Q: What does DFT (r2SCAN) give for Nb2WB6 [R-3m]?
A: The formation enthalpy is -0.52 eV/atom.

Task: estimate the hybrid DFT (HSE06) result for monoclinic ordered In₀.₇₅Ga₀.₂₅Sb₀.₇₅As₀.₂₅ [Pm].
Answer: formation enthalpy -0.18 eV/atom

Task: estimate the hybrid DFT (HSE06) result for tetragonal Au₃Pd₄Sc [I4/mmm] (remark: doubtful: it includes the strain energy of another functional's geometry).
Answer: formation enthalpy -0.59 eV/atom

Q: What does DFT (r2SCAN) give for NaCdAs [F-43m]?
A: The formation enthalpy is -0.48 eV/atom.

Task: estimate the PBEsol+D3(BJ) result for orthorhombic MgCa₂Se₃ [Immm] (remark: doubtful: it includes the strain energy of another functional's geometry).
Answer: formation enthalpy -1.79 eV/atom

Q: What does hybrid DFT (HSE06) give for trigonal Bi₄Pt₃Te₂ [P31m] (remark: doubtful: it includes the strain energy of another functional's geometry)?
A: The formation enthalpy is -0.38 eV/atom.

Q: What does hybrid DFT (HSE06) give for tetragonal Zn₂La₄O [I4/mmm] (remark: doubtful: it includes the strain energy of another functional's geometry)?
A: The formation enthalpy is -0.99 eV/atom.

Task: estimate the DFT (r2SCAN) result for orthorhombic CdBe₂Se₃ [Fdd2].
Answer: formation enthalpy -0.83 eV/atom

Q: What does r²SCAN+rVV10 give for Hf2CrN3 [Immm] (remark: doubtful: it includes the strain energy of another functional's geometry)?
A: The formation enthalpy is -1.58 eV/atom.

Q: What does DFT (PBEsol) give for TiMgO₃ perovskite [Pnma]?
A: The formation enthalpy is -3.01 eV/atom.
As measured, TiMgO3 (R-3) has a formation enthalpy of -1576.2 kJ/mol.

Q: What does hybrid DFT (HSE06) give for orthorhombic TiV₂O₅ [Cmcm]?
A: The formation enthalpy is -2.95 eV/atom.

Q: What does DFT (PBEsol) give for Lu3ScHfN4 [Cm]?
A: The formation enthalpy is -1.75 eV/atom.

Task: estimate the hybrid DFT (HSE06) result for rhombohedral IrCo₃La₂ [R3̄m].
Answer: formation enthalpy 0.15 eV/atom

Task: estimate the PET-MAD-S 1.6 (machine-learned potential) result for Sr3MgCd3La [I4/mmm].
Answer: formation enthalpy -0.28 eV/atom

Task: estimate the DFT (r2SCAN) result for hexagonal AlAgCo₂ [P6̄m2].
Answer: formation enthalpy 0.12 eV/atom

Task: estimate the DFT (PBEsol) result for tetragonal NbZr₄C₅ [I4/mmm].
Answer: formation enthalpy -0.88 eV/atom

Task: estimate the r²SCAN+D3(BJ)-ATM result for monoclinic Sn₈Cu₂Au₃Pd [Pm] (remark: doubtful: it includes the strain energy of another functional's geometry).
Answer: formation enthalpy -0.12 eV/atom

Q: What does SCAN give for GeSi3 [Pmmn] (remark: doubtful: it includes the strain energy of another functional's geometry)?
A: The formation enthalpy is 0.02 eV/atom.

Q: What does hybrid DFT (HSE06) give for tetragonal AlIr₂Ta₂Sb [I4̄2d] (remark: doubtful: it includes the strain energy of another functional's geometry)?
A: The formation enthalpy is -0.81 eV/atom.

Q: What does PET-OMat-S (machine-learned potential) give for orthorhombic AlGa₂AsSb₂ [C222]?
A: The formation enthalpy is -0.21 eV/atom.

Task: estimate the r²SCAN+D3(BJ) result for a nanosheet of trigonal Al₂Se₃ [P3m1] (1 monolayer).
Answer: formation enthalpy -0.92 eV/atom

Q: What does MACE-MPA-0 (machine-learned potential) give for orthorhombic PdScY [Pnma]?
A: The formation enthalpy is -0.66 eV/atom.

Q: What does DFT (r2SCAN) give for CdSiO3 [R-3]?
A: The formation enthalpy is -2.24 eV/atom.
When CdSiO3 (monoclinic, P21/c) is measured, the formation enthalpy is -1189 kJ/mol (298 K).

Q: What does DFT (r2SCAN) give for Ti5CN4 [I4/mmm]?
A: The formation enthalpy is -1.79 eV/atom.